{"formula": "substitutional N at the O site in low-density amorphous InGaZnO4 (ρ = 5.53 g/cm³)", "case": "E_F at the CBM, chemical potentials referenced to ½N2 and ½O2", "xc": "HSE06 (relaxed in HSE06)", "remark": "a learned potential made the glass; not checked against measurements, and a related check on crystals missed", "standard deviation over sites of the formation energy (charge +1) [eV]": 0.48, "standard deviation over sites of the formation energy (charge 0) [eV]": 0.19, "standard deviation over sites of the formation energy (charge -1) [eV]": 0.18}
{"formula": "interstitial H in amorphous In-Ga-Zn oxide (In:Ga:Zn = 4:1:1)", "case": "Fermi level at the conduction band minimum, against ½H2", "xc": "HISS", "remark": "a learned potential made the glass; not checked against measurements; some of its traps are shallow in r2SCAN, and may ionise in a larger cell", "standard deviation over sites of the formation energy (charge -1) [eV]": 0.41}